Task: estimate the r2SCAN+rVV10 result for orthorhombic BaAu2P4(001) grown on cubic MgSe2(110).
Answer: separation work 0.988 J/m^2 and shortest nearest-neighbour distance across the interface 2.29 Å

Task: estimate the r2SCAN+rVV10 result for cubic Rb2Se(110) grown on cubic Si(110), lattice match 4.
Answer: separation work 0.802 J/m^2, shortest nearest-neighbour distance across the interface 2.35 Å and interface dipole Δ -3.17 eV

Task: estimate the r2SCAN+rVV10 result for tetragonal WSi2(101) grown on tetragonal BPO4(100) (remark: this method failed a lab check: work of separation).
Answer: separation work 0.195 J/m^2

Task: estimate the r2SCAN+rVV10 result for tetragonal LiOH(001) grown on trirutile-type Bi2MgO6(100).
Answer: separation work 0.325 J/m^2, shortest nearest-neighbour distance across the interface 1.86 Å and interface dipole Δ -2.31 eV